Computed values

Calculations on Fe_Sn in rutile tin dioxide in P42/mnm, No. 136 (charge -1, spin 5/2, about D2h symmetry, nucleus: Sn with 6 O at 2.06 to 2.07 Å, 5.86 Å from the atom with the most spin, mean of 4 alike) with DD-PBE0 on HSE06 geometries (remark: the isotropic part lacks core polarization) yield a Fermi contact term of the ¹¹⁹Sn hyperfine interaction of 0.68 MHz and an anisotropic ¹¹⁹Sn hyperfine coupling constant b (A∥ = a + 2b) of -0.14 MHz.